Task: estimate the GGA-PBEsol result for MgPt2Ni (space group Cmmm) ([010]–[100] shear strain: +6.75%).
Answer: lowest optical phonon frequency at Γ (imaginary shown as negative) 64.33 1/cm

Task: estimate the r²SCAN result for Rb2AsOF5 (space group I4mm) (biaxially strained by +1% in the (110) plane, cell otherwise fixed).
Answer: lowest optical phonon frequency at Γ (imaginary shown as negative) 53.43 1/cm, average high-frequency dielectric constant 2.023 and isotropically averaged refractive index n(λ → ∞) 1.422

Q: What does r²SCAN+rVV10 give for ordered SnS0.5Te0.5 (space group Pmn2_1)?
A: The lowest optical phonon frequency at Γ (imaginary shown as negative) is 31.77 1/cm.

Task: estimate the PET-OMAD-S (machine-learned potential) result for ZrAgAl2 (space group P4/mmm).
Answer: lowest optical phonon frequency at Γ (imaginary shown as negative) 98.99 1/cm

Task: estimate the PET-OMAD-S (machine-learned potential) result for Ti3AlB4 (space group Pmmm).
Answer: lowest optical phonon frequency at Γ (imaginary shown as negative) 209.3 1/cm

Task: estimate the SevenNet-l3i5+D3(BJ) (machine-learned potential) result for SiP (space group R-3m) (at 1.5 GPa).
Answer: lowest optical phonon frequency at Γ (imaginary shown as negative) 86.19 1/cm

Task: estimate the r²SCAN+D3(BJ) result for NbSn3S2Se6 (space group P3m1) (at the lattice parameters of NbMo3S2Se6).
Answer: lowest optical phonon frequency at Γ (imaginary shown as negative) 10.53 1/cm

Q: What does r²SCAN give for Sc2AsTe (space group P6_3/mmc) (biaxially strained by -3% in the (0001) plane, cell otherwise fixed)?
A: The lowest optical phonon frequency at Γ (imaginary shown as negative) is 87.80 1/cm.